DFT results

- Cu3Au-type Pt3Mn, at a pressure of 1.5 GPa: DFT (PBE) (remark: without LO-TO splitting) highest phonon wavenumber at q = 0 (without LO–TO splitting) 201 cm^-1
- ordered Cd0.5Hg0.5Te [P3m1, trigonal], +0.5% biaxial strain parallel to (0001): Stillinger-Weber (force field) (remark: without LO-TO splitting) highest phonon wavenumber at q = 0 (without LO–TO splitting) 197 cm^-1